* PtMo, (100) film, thickness ≈ 11 Å, indexed as {0001} in the underlying hexagonal cell: BLYP work function 4.47 eV